DFT results

crystal	space group	system	functional	remark	result
monoclinic hafnium oxide	-	H_i-N_i pair, charge -1, spin 1/2, about C1 symmetry, nucleus: Hf with 7 O at 2.12 to 2.30 Å, 1 N at 2.21 Å and 1 H at 2.45 Å, 2.21 Å from the atom with the most spin	r2SCAN on HSE06 geometries	this charge is never the stable one	N↑ − N↓ in the atom's Voronoi cell -0.010 electrons
4H-silicon carbide	-	point defect W_Si, 4H polytype, charge 0, spin 1, on the quasi-cubic site of Si, about C3v symmetry, nucleus: Si with 4 C at 1.87 to 1.89 Å, 3.13 Å from the atom with the most spin, mean of 6 alike	HSE06	-	N↑ − N↓ in the atom's Voronoi cell 0.021 electrons; spin-up minus spin-down s occupation in the atom's PAW sphere 0.006 electrons; l = 1 component of the spin population in the atom's PAW sphere 0.010 electrons
c-silicon	-	point defect Rh_Si, charge 0, spin 1/2, about C3v symmetry, nucleus: Si with 1 Rh at 2.34 Å and 3 Si at 2.34 Å, with the most spin	HSE06	sensitive to the k-mesh	N↑ − N↓ in the atom's Voronoi cell 0.238 electrons; spin-up minus spin-down s occupation in the atom's PAW sphere 0.012 electrons; l = 1 component of the spin population in the atom's PAW sphere 0.088 electrons; d-orbital spin population in the atom's PAW sphere -0.001 electrons
sinoite (disilicon dinitride oxide)	-	point defect B_Si, charge +1, spin 1, about C1 symmetry, nucleus: Si with 1 O at 1.61 Å and 3 N at 1.69 to 1.80 Å, 4.28 Å from the atom with the most spin	HSE06	-	N↑ − N↓ in the atom's Voronoi cell -0.003 electrons; spin-up minus spin-down s occupation in the atom's PAW sphere -0.003 electrons; l = 1 component of the spin population in the atom's PAW sphere -0.008 electrons; d-orbital spin population in the atom's PAW sphere 0.003 electrons
quartz (silica)	P3_221, trigonal	point defect Au_i, charge +2, spin 1/2, about C2 symmetry, nucleus: Si with 4 O at 1.57 to 1.70 Å, 2.88 Å from the atom with the most spin, mean of 2 alike	HSE06	-	N↑ − N↓ in the atom's Voronoi cell -0.002 electrons; spin-up minus spin-down s occupation in the atom's PAW sphere -0.001 electrons; l = 1 component of the spin population in the atom's PAW sphere -0.001 electrons; d-orbital spin population in the atom's PAW sphere -0.001 electrons
zinc-blende SiGe	F-43m	B on Si's site next to a vacancy of Si, an ordered alloy, charge 0, spin 1/2, about Cs symmetry, nucleus: Si with 4 Ge at 2.40 to 2.41 Å, 6.11 Å from the atom with the most spin, mean of 2 alike	PBEsol on HSE06 geometries	-	N↑ − N↓ in the atom's Voronoi cell 0.018 electrons
monoclinic zirconia	-	Cl_O-v_O pair, charge -2, spin 1/2, on the O site with 4 Zr at a mean 2.21 Å and the O site with 3 Zr at a mean 2.09 Å, about C1 symmetry, nucleus: Zr with 6 O at 2.08 to 2.28 Å, 3.28 Å from the atom with the most spin	DD-PBE0 on HSE06 geometries	-	N↑ − N↓ in the atom's Voronoi cell 0.089 electrons
beta-silicon nitride	-	point defect B_Si, charge 0, spin 1/2, about Cs symmetry, nucleus: Si with 4 N at 1.72 to 1.81 Å, 1.81 Å from the atom with the most spin, mean of 2 alike	PBEsol on HSE06 geometries	-	N↑ − N↓ in the atom's Voronoi cell 0.002 electrons
alpha-gallium nitride	-	Fe_Ga-v_N pair, charge +3, spin 5/2, about C3v symmetry, nucleus: Fe with 4 N at 1.90 to 2.33 Å and 3 Ga at 2.71 Å, part of the defect and with the most spin	r2SCAN on HSE06 geometries	-	N↑ − N↓ in the atom's Voronoi cell 3.924 electrons
HfZrO4	Pc	vacancy of O next to a vacancy of O, polar orthorhombic phase, Hf and Zr in alternate (001) planes, charge -1, spin 1/2, on the O site with 2 Hf and 2 Zr at a mean 2.19 Å and the O site with 2 Hf and 2 Zr at a mean 2.19 Å, about C1 symmetry, nucleus: Hf with 5 O at 2.03 to 2.21 Å, 3.31 Å from the atom with the most spin	HSE06	this charge is never the stable one	N↑ − N↓ in the atom's Voronoi cell 0.066 electrons; spin-up minus spin-down s occupation in the atom's PAW sphere 0.002 electrons; l = 1 component of the spin population in the atom's PAW sphere 0.003 electrons; d-orbital spin population in the atom's PAW sphere 0.016 electrons